amorphous indium zinc oxide with an atomic In:Zn ratio of 2:1, O atom (bonded to 3 In; 3.03 Å from the defect) at an O vacancy holding one H (charge +1; as H on metal; the missing O was bonded to 3 In and 1 Zn; nearest metals In at 2.1 Å, Zn at 2.4 Å, In at 2.6 Å, In at 2.7 Å and In at 3.0 Å) | r2SCAN meta-GGA (remark: such values missed their lab check; a learned potential made the glass; includes a lasting rearrangement of the glass) | quadrupole coupling C_Q of ¹⁷O 5.50 MHz | field-gradient asymmetry η 0.16